First-principles data

PBE gives H2PbFe2As2O10 (C2/m) (-3% isotropic strain within the (100) plane) (remark: doubtful) an electronic DOS in a window of about ±0.4 eV centered on the Fermi energy of 0.272 states/eV per atom and an E_strain of 11.10 meV atom⁻¹.

AM05 gives V2GaO4 (Fd-3m) (-2% isotropic strain within the (110) plane) an electronic DOS in a window of about ±0.4 eV centered on the Fermi energy of 0.645 states/eV per atom.

PBEsol gives PtHgIn (P3m1) (P3m1 ordering, 33% unlike pairs) an electronic DOS in a window of about ±0.4 eV centered on the Fermi energy of 0.385 states/eV per atom and an energy per atom referenced to the P3m1-ordered phase with 67% unlike pairs of -7.013 meV atom⁻¹.

LDA gives Zr4Co7Ge6 (Im-3m) (-0.8% isotropic strain within the (001) plane) an electronic DOS in a window of about ±0.4 eV centered on the Fermi energy of 0.505 states/eV per atom.

PBE gives La2Zn17 (R-3m) (+0.75% uniaxial strain along [1-100]) an electronic DOS in a window of about ±0.4 eV centered on the Fermi energy of 0.277 states/eV per atom, an E_strain of 0.257 meV atom⁻¹ and an axial stress under uniaxial loading (tensile positive) of 0.918 GPa.

LAK gives molybdenum (I4/mmm) an electronic DOS in a window of about ±0.4 eV centered on the Fermi energy of 0.761 states/eV per atom.

PBE predicts that ordered TiSi0.875Ge0.125 (P2/m) (uniaxial strain ∥ [100]: -2.4%) has an electronic DOS in a window of about ±0.4 eV centered on the Fermi energy of 0.597 states/eV per atom and an axial stress under uniaxial loading (tensile positive) of -2.155 GPa.

PBE gives Y2Ru2GeSi (Pmn21) (uniaxial strain ∥ [100]: +1.5%) an electronic DOS in a window of about ±0.4 eV centered on the Fermi energy of 0.657 states/eV per atom, an E_strain of 1.064 meV atom⁻¹ and an axial stress under uniaxial loading (tensile positive) of 1.400 GPa.

PBE gives ordered Ta0.5Nb0.5C (P-6) (-3% isotropic strain within the (10-10) plane) an electronic DOS in a window of about ±0.4 eV centered on the Fermi energy of 0.568 states/eV per atom.

LDA gives Si2CGe (P3m1) (uniaxial strain ∥ [0001]: -1.5%) an electronic DOS in a window of about ±0.4 eV centered on the Fermi energy of 0.163 states/eV per atom.

PBE gives Ge3N2P2 (Pm) (+2% biaxial strain in the (001) plane) an electronic DOS in a window of about ±0.4 eV centered on the Fermi energy of 0.157 states/eV per atom and an average in-plane stress (tensile positive) of 3.185 GPa.

RPBE predicts that La3Ga2Al2Cl (Cm) has an electronic DOS in a window of about ±0.4 eV centered on the Fermi energy of 0.421 states/eV per atom.

PBEsol gives ordered Pd2Ge0.75Si0.25 (Pmm2) (under 16 GPa) an electronic DOS in a window of about ±0.4 eV centered on the Fermi energy of 0.407 states/eV per atom.

PBE predicts that HfZrN2 (C2) has an electronic DOS in a window of about ±0.4 eV centered on the Fermi energy of 0.305 states/eV per atom.

r²SCAN gives HfZrTiN3 (P3m1) (+0.8% isotropic strain within the (0001) plane) an electronic DOS in a window of about ±0.4 eV centered on the Fermi energy of 0.347 states/eV per atom, an E_strain of 2.173 meV atom⁻¹ and an average in-plane stress (tensile positive) of 4.023 GPa.

PBE predicts that CoNiSi4 (C2/m) (-1.5% biaxial strain in the (010) plane) has an electronic DOS in a window of about ±0.4 eV centered on the Fermi energy of 0.192 states/eV per atom, an E_strain of 5.968 meV atom⁻¹ and an average in-plane stress (tensile positive) of -5.042 GPa.

PBE predicts that CuFe2Co2Ni7 (P-4m2) ([110], [001] shear strain component = +3.38%) has an electronic DOS in a window of about ±0.4 eV centered on the Fermi energy of 0.961 states/eV per atom, a spin polarisation in the vicinity of the Fermi level of -55.25 % and a maximum spin magnetic moment on a single atom of 2.640 Bohr magnetons.

PBE predicts that TiVO4 (Pnc2) (-3.6% isotropic strain within the (100) plane) has an electronic DOS in a window of about ±0.4 eV centered on the Fermi energy of 0.410 states/eV per atom, a spin polarisation in the vicinity of the Fermi level of 97.23 % and a maximum spin magnetic moment on a single atom of 1.075 Bohr magnetons.

PBE predicts that Ta3Nb3C2S4 (P-3m1) has an electronic DOS in a window of about ±0.4 eV centered on the Fermi energy of 0.692 states/eV per atom.

LDA predicts that InAgS (Cmme) (remark: doubtful) has an electronic DOS in a window of about ±0.4 eV centered on the Fermi energy of 0.215 states/eV per atom.

PBE gives Sb10Te3 (R-3m) (+3% isotropic strain within the (0001) plane) an electronic DOS in a window of about ±0.4 eV centered on the Fermi energy of 0.227 states/eV per atom.

PBEsol predicts that IrCo (R-3m) (-0.8% isotropic strain within the (11-20) plane) has an electronic DOS in a window of about ±0.4 eV centered on the Fermi energy of 1.278 states/eV per atom, a maximum spin magnetic moment on a single atom of 1.413 Bohr magnetons, an E_strain of 3.224 meV atom⁻¹ and an average in-plane stress (tensile positive) of -5.209 GPa.

PBEsol predicts that RuFe2Pd (P4/mmm) (under 2 GPa) (remark: doubtful) has an electronic DOS in a window of about ±0.4 eV centered on the Fermi energy of 1.243 states/eV per atom and a maximum spin magnetic moment on a single atom of 2.812 Bohr magnetons.

PBEsol gives TiCrN2 (P-3m1) (+0.5% isotropic strain within the (0001) plane) an electronic DOS in a window of about ±0.4 eV centered on the Fermi energy of 0.603 states/eV per atom, a spin polarisation in the vicinity of the Fermi level of 32.20 %, a maximum spin magnetic moment on a single atom of 2.314 Bohr magnetons, an E_strain of 0.747 meV atom⁻¹ and an average in-plane stress (tensile positive) of 2.720 GPa.